Relaxed structures from a DFT study of a vacancy of F next to a vacancy of F in CaF2 (Fm-3m)

They can include metastable forms and reference structures, such as a clean host or a free molecule. Learned potentials proposed many of the starting structures, and made any amorphous part.

A periodic cell (Ca40F78, charge -1, net moment 1 μB), relaxed in r2SCAN:
118
Lattice="-5.4383 8.1575 8.1575 -8.1575 8.1575 -5.4383 -8.1575 -5.4383 8.1575" pbc="T T T"
F -6.8 6.795 -4.076
Ca -8.16 5.438 -2.717
F -6.808 4.08 -1.357
F -4.104 4.079 -1.358
F -9.492 6.797 -1.36
F -6.788 6.797 -1.362
F -9.505 9.515 -1.355
Ca -0.003 0.003 0.001
Ca -2.717 2.718 0.001
Ca -10.885 5.441 -0.001
Ca -5.436 5.439 -0.001
Ca -8.151 8.157 -0.002
Ca -10.874 10.875 0
F -4.078 1.362 1.35
F -6.801 1.366 1.354
F -1.36 1.357 1.37
F -12.226 4.069 1.36
F -9.512 4.084 1.36
F -6.796 4.082 1.357
F -4.079 4.082 1.359
F -12.178 6.806 1.364
F -9.492 6.8 1.358
F -6.79 6.795 1.357
F -12.21 9.541 1.375
F -9.506 9.515 1.358
F -12.237 12.237 1.36
Ca -2.721 0.001 2.719
Ca -10.877 2.719 2.719
Ca -5.436 2.716 2.719
Ca -8.154 5.44 2.718
Ca -13.619 5.462 2.677
Ca -10.879 8.159 2.717
Ca -13.598 10.873 2.719
Ca -8.135 -0.023 2.762
F -4.02 -1.353 4.068
F -12.242 1.355 4.079
F -9.527 1.37 4.078
F -6.788 1.416 4.07
F -4.051 1.383 4.063
F -14.953 4.073 4.084
F -12.225 4.069 4.085
F -9.511 4.084 4.073
F -6.794 4.098 4.076
F -4.075 4.08 4.08
F -14.955 6.796 4.134
F -12.231 6.798 4.074
F -9.514 6.799 4.076
F -6.797 6.797 4.079
F -14.959 9.522 4.083
F -12.238 9.521 4.088
F -9.528 9.519 4.081
F -14.954 12.24 4.081
F -12.244 12.239 4.082
F -14.955 14.952 4.079
Ca -8.155 -2.716 5.439
Ca -10.869 -0.002 5.44
Ca -5.441 -0.003 5.438
Ca -13.59 2.725 5.432
Ca -8.154 2.711 5.438
Ca -16.31 5.44 5.436
Ca -10.882 5.438 5.429
Ca -5.438 5.438 5.439
Ca -13.6 8.154 5.432
Ca -8.16 8.159 5.439
Ca -16.322 10.874 5.432
Ca -10.884 10.877 5.441
F -6.808 -4.135 6.807
F -9.576 -1.366 6.809
F -12.236 1.363 6.799
F -9.524 1.371 6.802
F -6.789 1.415 6.805
F -14.949 4.077 6.796
F -12.234 4.08 6.799
F -9.52 4.085 6.79
F -6.8 4.099 6.8
F -17.671 6.796 6.804
F -14.955 6.798 6.821
F -12.236 6.798 6.776
F -9.521 6.799 6.792
F -6.802 6.797 6.797
F -17.672 9.511 6.806
F -14.957 9.516 6.797
F -12.243 9.519 6.8
F -9.53 9.519 6.793
F -17.668 12.225 6.794
F -14.955 12.233 6.797
Ca -8.135 -0.024 8.118
Ca -10.87 2.722 8.164
Ca -13.592 5.442 8.164
Ca -8.165 5.439 8.159
Ca -16.309 8.158 8.168
Ca -10.882 8.156 8.161
Ca -19.038 10.884 8.158
Ca -13.602 10.871 8.164
F -9.521 -1.362 9.526
F -12.238 1.356 9.515
F -9.528 1.363 9.528
F -14.954 4.075 9.508
F -12.233 4.074 9.513
F -9.507 4.075 9.506
F -17.678 6.797 9.52
F -14.961 6.798 9.522
F -12.237 6.8 9.462
F -9.513 6.801 9.508
F -20.398 9.497 9.52
F -17.681 9.511 9.523
F -14.966 9.527 9.511
Ca -10.869 -0.001 10.875
Ca -13.593 2.723 10.877
Ca -16.312 5.437 10.879
Ca -10.899 5.462 10.916
Ca -19.038 8.156 10.878
F -12.235 1.34 12.235
F -12.246 4.024 12.229
F -14.982 4.055 12.221
F -17.7 6.796 12.238
F -15.014 6.79 12.233
F -14.983 4.056 14.972
